DFT results

Calculations on a free-standing (111) film of 5 cation layers cut from cubic P-43m ZrO2 (bare, held to its symmetry) with one-shot HSE06 on r2SCAN+rVV10 orbitals and geometries (remark: not checked against measurements) yield a total energy of the corresponding bulk phase relative to the bulk m-phase (P21/c) of 126.6 meV per cation.